Simulation summary

* Bi2Si2O7 (space group C2/m): SevenNet-l3i5 (machine-learned potential) formation enthalpy -2.10 eV per atom